Computed values

r2SCAN predicts that InAuPtPd (No. 47) has a resistivity rise at 300 K of 0.35 % per K, a resistivity at 77 K of 2.2 μΩ cm, a resistivity of 8nm wire along best of three axes at 300 K of 35 μΩ cm, a current weighted mean free path at 300 K of 26 nm, a Drude lifetime at 300 K of 31 fs and an electronic thermal conductivity by Wiedemann Franz at 300 K of 69 W/(m K).
r2SCAN predicts that Ag7Pd (No. 225) has a resistivity rise at 300 K of 0.35 % per K, a resistivity at 77 K of 0.41 μΩ cm, a resistivity of 8nm wire along best of three axes at 300 K of 20 μΩ cm, a current weighted mean free path at 300 K of 66 nm, a Drude lifetime at 300 K of 50 fs and an electronic thermal conductivity by Wiedemann Franz at 300 K of 330 W/(m K).
r2SCAN predicts that Hf4BN3 (No. 221) has a resistivity rise at 300 K of 0.43 % per K, a resistivity at 77 K of 2.7 μΩ cm, a resistivity of 8nm wire along best of three axes at 300 K of 32 μΩ cm, a current weighted mean free path at 300 K of 6.9 nm, a Drude lifetime at 300 K of 7.1 fs and an electronic thermal conductivity by Wiedemann Franz at 300 K of 35 W/(m K).
r2SCAN predicts that Ga2Ru3La5 (No. 199) has a resistivity rise at 300 K of 0.34 % per K, a resistivity at 77 K of 51 μΩ cm, a resistivity of 8nm wire along best of three axes at 300 K of 270 μΩ cm, a current weighted mean free path at 300 K of 1.4 nm, a Drude lifetime at 300 K of 4.9 fs and an electronic thermal conductivity by Wiedemann Franz at 300 K of 3.1 W/(m K).
r2SCAN predicts that V2CP MAX phase has a resistivity rise at 300 K of 0.46 % per K, a resistivity at 77 K of 1.1 μΩ cm, a resistivity of 8nm wire along best of three axes at 300 K of 28 μΩ cm, a current weighted mean free path at 300 K of 6.8 nm, a Drude lifetime at 300 K of 14 fs and an electronic thermal conductivity by Wiedemann Franz at 300 K of 38 W/(m K).
r2SCAN gives Pd2MgSc (No. 123) a resistivity rise at 300 K of 0.35 % per K, a resistivity at 77 K of 1.7 μΩ cm, a resistivity of 8nm wire along best of three axes at 300 K of 12 μΩ cm, a current weighted mean free path at 300 K of 13 nm, a Drude lifetime at 300 K of 15 fs and an electronic thermal conductivity by Wiedemann Franz at 300 K of 85 W/(m K).
r2SCAN predicts that khatyrkite (Al2Cu) has a resistivity rise at 300 K of 0.38 % per K, a resistivity at 77 K of 0.68 μΩ cm, a resistivity of 8nm wire along best of three axes at 300 K of 14 μΩ cm, a current weighted mean free path at 300 K of 16 nm, a Drude lifetime at 300 K of 12 fs and an electronic thermal conductivity by Wiedemann Franz at 300 K of 130 W/(m K).
r2SCAN predicts that beta-NbH has a resistivity rise at 300 K of 0.38 % per K, a resistivity at 77 K of 1.2 μΩ cm, a resistivity of 8nm wire along best of three axes at 300 K of 21 μΩ cm, a current weighted mean free path at 300 K of 14 nm, a Drude lifetime at 300 K of 16 fs and an electronic thermal conductivity by Wiedemann Franz at 300 K of 79 W/(m K).
r2SCAN predicts that PdMgCa (No. 62) has a resistivity rise at 300 K of 0.36 % per K, a resistivity at 77 K of 1.7 μΩ cm, a resistivity of 8nm wire along best of three axes at 300 K of 20 μΩ cm, a current weighted mean free path at 300 K of 18 nm, a Drude lifetime at 300 K of 24 fs and an electronic thermal conductivity by Wiedemann Franz at 300 K of 75 W/(m K).
r2SCAN gives IrLaGe3 (No. 107) a resistivity rise at 300 K of 0.36 % per K, a resistivity at 77 K of 4.3 μΩ cm, a resistivity of 8nm wire along best of three axes at 300 K of 37 μΩ cm, a current weighted mean free path at 300 K of 9.0 nm, a Drude lifetime at 300 K of 13 fs and an electronic thermal conductivity by Wiedemann Franz at 300 K of 28 W/(m K).
r2SCAN predicts that Sc2InS (R3m) has a resistivity rise at 300 K of 0.36 % per K, a resistivity at 77 K of 5.9 μΩ cm, a resistivity of 8nm wire along best of three axes at 300 K of 41 μΩ cm, a current weighted mean free path at 300 K of 6.6 nm, a Drude lifetime at 300 K of 12 fs and an electronic thermal conductivity by Wiedemann Franz at 300 K of 22 W/(m K).
r2SCAN gives Ni4TmP2 (No. 136) a resistivity rise at 300 K of 0.38 % per K, a resistivity at 77 K of 5.7 μΩ cm, a resistivity of 8nm wire along best of three axes at 300 K of 49 μΩ cm, a current weighted mean free path at 300 K of 3.9 nm, a Drude lifetime at 300 K of 15 fs and an electronic thermal conductivity by Wiedemann Franz at 300 K of 16 W/(m K).
r2SCAN gives NiBaGe (No. 62) a resistivity rise at 300 K of 0.35 % per K, a resistivity at 77 K of 25 μΩ cm, a resistivity of 8nm wire along best of three axes at 300 K of 100 μΩ cm, a current weighted mean free path at 300 K of 3.7 nm, a Drude lifetime at 300 K of 11 fs and an electronic thermal conductivity by Wiedemann Franz at 300 K of 5.7 W/(m K).
r2SCAN predicts that L12 Ir3Zr (No. 221) has a resistivity rise at 300 K of 0.36 % per K, a resistivity at 77 K of 1.5 μΩ cm, a resistivity of 8nm wire along best of three axes at 300 K of 20 μΩ cm, a current weighted mean free path at 300 K of 11 nm, a Drude lifetime at 300 K of 13 fs and an electronic thermal conductivity by Wiedemann Franz at 300 K of 78 W/(m K).
r2SCAN gives CuNiHfSi2 (No. 119) a resistivity rise at 300 K of 0.38 % per K, a resistivity at 77 K of 1.6 μΩ cm, a resistivity of 8nm wire along best of three axes at 300 K of 29 μΩ cm, a current weighted mean free path at 300 K of 15 nm, a Drude lifetime at 300 K of 21 fs and an electronic thermal conductivity by Wiedemann Franz at 300 K of 62 W/(m K).
PBEsol+SOC gives Hf3Te2 (I4/mmm) a resistivity rise at 300 K of 0.34 % per K, a resistivity at 77 K of 14 μΩ cm, a resistivity of 8nm wire along best of three axes at 300 K of 68 μΩ cm, a current weighted mean free path at 300 K of 4.7 nm, a Drude lifetime at 300 K of 8.6 fs and an electronic thermal conductivity by Wiedemann Franz at 300 K of 11 W/(m K).
r2SCAN predicts that Zn3PdY3Si2 (No. 189) has a resistivity rise at 300 K of 0.36 % per K, a resistivity at 77 K of 11 μΩ cm, a resistivity of 8nm wire along best of three axes at 300 K of 75 μΩ cm, a current weighted mean free path at 300 K of 4.3 nm, a Drude lifetime at 300 K of 9.1 fs and an electronic thermal conductivity by Wiedemann Franz at 300 K of 11 W/(m K).
r2SCAN gives AuSrSi3 (No. 107) a resistivity rise at 300 K of 0.38 % per K, a resistivity at 77 K of 3.1 μΩ cm, a resistivity of 8nm wire along best of three axes at 300 K of 28 μΩ cm, a current weighted mean free path at 300 K of 8.3 nm, a Drude lifetime at 300 K of 8.0 fs and an electronic thermal conductivity by Wiedemann Franz at 300 K of 32 W/(m K).
r2SCAN gives Pt2Ge (I4/mmm) a resistivity rise at 300 K of 0.35 % per K, a resistivity at 77 K of 1.2 μΩ cm, a resistivity of 8nm wire along best of three axes at 300 K of 13 μΩ cm, a current weighted mean free path at 300 K of 24 nm, a Drude lifetime at 300 K of 16 fs and an electronic thermal conductivity by Wiedemann Franz at 300 K of 120 W/(m K).
r2SCAN gives pyrite-type PdSe2 a resistivity rise at 300 K of 0.35 % per K, a resistivity at 77 K of 13 μΩ cm, a resistivity of 8nm wire along best of three axes at 300 K of 93 μΩ cm, a current weighted mean free path at 300 K of 3.8 nm, a Drude lifetime at 300 K of 5.6 fs and an electronic thermal conductivity by Wiedemann Franz at 300 K of 10 W/(m K).
PBEsol+SOC gives In3Ir2Y3 (No. 189) a resistivity rise at 300 K of 0.34 % per K, a resistivity at 77 K of 14 μΩ cm, a resistivity of 8nm wire along best of three axes at 300 K of 54 μΩ cm, a current weighted mean free path at 300 K of 3.4 nm, a Drude lifetime at 300 K of 6.5 fs and an electronic thermal conductivity by Wiedemann Franz at 300 K of 11 W/(m K).
r2SCAN predicts that In5Y3 (No. 63) has a resistivity rise at 300 K of 0.35 % per K, a resistivity at 77 K of 8.9 μΩ cm, a resistivity of 8nm wire along best of three axes at 300 K of 64 μΩ cm, a current weighted mean free path at 300 K of 5.8 nm, a Drude lifetime at 300 K of 11 fs and an electronic thermal conductivity by Wiedemann Franz at 300 K of 16 W/(m K).
r2SCAN gives Ni3CoSi8 (No. 221) a resistivity rise at 300 K of 0.42 % per K, a resistivity at 77 K of 0.75 μΩ cm, a resistivity of 8nm wire along best of three axes at 300 K of 28 μΩ cm, a current weighted mean free path at 300 K of 30 nm, a Drude lifetime at 300 K of 27 fs and an electronic thermal conductivity by Wiedemann Franz at 300 K of 93 W/(m K).
r2SCAN gives In8Ag4Sr (No. 139) a resistivity rise at 300 K of 0.34 % per K, a resistivity at 77 K of 5.4 μΩ cm, a resistivity of 8nm wire along best of three axes at 300 K of 39 μΩ cm, a current weighted mean free path at 300 K of 7.5 nm, a Drude lifetime at 300 K of 7.4 fs and an electronic thermal conductivity by Wiedemann Franz at 300 K of 31 W/(m K).